Formula, Space group, Case, Method, Remark, Result, lab value
barium monosilicide (BaSi), Cmcm, "(001) facet, film thickness 12.5 Å", MACE-MPA-0 (machine-learned potential), -, specific surface energy 0.48 J m-2, -
BAs, P-6m2, "sheet, 3 layers", rev-vdW-DF2, -, ionization energy 5.11 eV, -
ordered GaTe₀.₃₇₅Se₀.₃₇₅S₀.₂₅, Pm, -, PBE+D3(BJ), -, electron band mass 0.12 mₑ, -
TiGeSi, F222, "(110) facet, film thickness 4.3 Å", DFT (PBE), doubtful, N(E) within ~0.2 eV of E_F 0.476 states/eV per atom, -
ordered In₀.₆Al₀.₄N, Cm, -, DFT-LDA, doubtful: it includes the strain energy of another functional's geometry, formation energy per atom -0.73 eV per atom, -
GeSb₂S₂Te₂, R3m, "Cl dopant on a Te site (6-fold site), x_Cl = 7.14%", rVV10, -, "cell parameter a 4.125 angstrom; c-axis length 40.18 angstrom; ⟨d_NN⟩ (dopant site, 6-fold coordination) 3.169 angstrom; relative change in volume per atom -0.337 %", -
In₂AlN₃, Cmc2₁, -, PET-OMat-S (machine-learned potential), -, formation energy per atom -0.42 eV per atom, -
NaInSi2O6, C2/c, -, PBE+D3, doubtful: it includes the strain energy of another functional's geometry, formation energy per atom -2.47 eV per atom, -
HfTi₂N₃, P3̄m1, "(101̄0) facet, film thickness 5.4 Å", DFT (PBE), -, mean nearest-neighbour distance 1.959 angstrom; extent of the slab's atomic coordinates along the surface normal 4.179 angstrom; shortest interatomic contact 1.920 angstrom, -
calcite-type nickel(II) carbonate, -, -, DFT (PBE), not the ground state, formation energy per atom -1.13 eV per atom, formation enthalpy = -1.41 eV/atom (298 K)
Nb₂WCN₂, Amm2, "(010) facet, film thickness 4.4 Å", DFT (PBE), -, mean nearest-neighbour distance 2.127 angstrom; extent of the slab's atomic coordinates along the surface normal 2.763 angstrom; shortest interatomic contact 2.106 angstrom, -
GaAl2Sb3, P3m1, "(11-20) surface, 8.7 Å film", DFT (PBEsol), -, E_vac − E_CBM 4.16 eV, -
TiVCN, P4/mmm, -, r2SCAN meta-GGA, -, cell parameter a 2.956 angstrom; c-axis length 4.242 angstrom; density ρ 5.593 g/cm3; mean nearest-neighbour distance 2.090 angstrom; shortest interatomic contact 2.090 angstrom, -
HfZrTi2N4, C2/m, "neutral Zr vacancy, 32-atom cell, from the pure elements", PET-OMAD-S (machine-learned potential), -, defect formation enthalpy ΔH_f 2.81 eV, -
Zr6CN5, C2/m, -, SCAN, -, N(E) within ~0.4 eV of E_F 0.286 states/eV per atom, -
ordered Ga₁.₅Al₀.₅O₃, R3, -, TPSS, doubtful: it includes the strain energy of another functional's geometry, formation energy per atom -2.21 eV per atom, -
ordered Mg₀.₂₅Zn₀.₇₅F₂, Immm, -, DFT (PBEsol), -, density ρ 4.492 g/cm3; mean nearest-neighbour distance 2.007 angstrom; cell parameter a 6.238 angstrom; cell length b 6.637 angstrom; c-axis length 6.650 angstrom; average bond length from Mg to its 6 closest atoms 1.999 angstrom, -
Rb₂PdTe₂, Immm, "(100) facet, film thickness 6.0 Å", DFT-LDA, -, work function φ 3.29 eV, -
ordered GaSe₀.₅S₀.₅, P6₃mc, "2D sheet, 4L", r2SCAN+rVV10, doubtful, E_vac − E_CBM 3.65 eV, -
LiSbSe₂, Cm, -, DFT-LDA, -, shortest interatomic contact 2.535 angstrom, -
Y₂PdNiBi₂, R3m, "Au dopant on a Ni site, substituted fraction x = 1/4", r2SCAN meta-GGA, -, substitutional energy 0.07 eV, -
ordered In₁.₅Ga₀.₅O₃, R3, "W dopant on an In site (site 3 of 3), substituted fraction x = 1/12", DFT (PBEsol), doubtful, "⟨d_NN⟩ (dopant site, 6-fold coordination) 2.045 angstrom", -
ordered Hf₀.₅Zr₀.₅N, P4/mmm, "(110) facet, film thickness 11.3 Å", rVV10, -, N(E) within ~0.2 eV of E_F 0.356 states/eV per atom, -
TiSn₃S₈, R3̄m, "Sb dopant on a Sn site, substituted fraction x = 1/6", DFT-LDA, -, theoretical energy separation between the highest filled and lowest empty states 0.000 eV, -